When trigonal LaScO3 (P3m1) (in the LaYO3 lattice) is calculated with GGA-PBEsol, the mean distance to the nearest neighbour is 2.197 Å and the mean distance from the Sc site to its 4 nearest neighbours is 2.130 Å.
We ran GGA-PBEsol on orthorhombic CrRu2ZnCd (Pmmn) (in the CrRu2ZnGa lattice) and found that its mean distance to the nearest neighbour is 2.514 Å and its mean distance from the Cd site to its 14 nearest neighbours is 2.812 Å.
When cubic Sc4C3 (I-43d) ((001)-plane biaxial strain: +1.5%, cell clamped out of plane) is calculated with HSE06 hybrid DFT, the mean distance to the nearest neighbour is 2.251 Å, the shortest distance from Sc to its first shell of neighbours is 2.250 Å and the longest distance from Sc to its first shell of neighbours is 2.264 Å.
We ran r2SCAN meta-GGA on tetragonal Rb2MoOCl5 (I4mm) ((110)-plane biaxial strain: +2%, cell clamped out of plane) and found that its mean distance to the nearest neighbour is 2.513 Å, its shortest distance from Rb to its first shell of neighbours is 3.533 Å and its longest distance from Rb to its first shell of neighbours is 3.632 Å.
When orthorhombic VFeAs2 (Pmc2_1) (++−− spin pattern) is calculated with GGA-PBEsol, the mean distance to the nearest neighbour is 2.370 Å.
When monoclinic Ag2Au6GeSb (C2) (in the Ag2Au6InSb lattice) is calculated with GGA-PBEsol, the mean distance to the nearest neighbour is 2.878 Å and the mean distance from the Ge site to its 12 nearest neighbours is 2.931 Å.
When Sc6Zr3SO2 (C2/m) (+2.25% shear strain between [001] and [010]) is calculated with r2SCAN meta-GGA, the mean distance to the nearest neighbour is 2.267 Å, the shortest distance from O to its first shell of neighbours is 2.172 Å and the longest distance from O to its first shell of neighbours is 2.485 Å.
We ran HSE06 hybrid DFT on monoclinic CsTaBr6 (C2/m) (in the CsTaCl6 lattice) and found that its mean distance to the nearest neighbour is 2.649 Å and its mean distance from the Br site to its first shell of neighbours is 2.501 Å.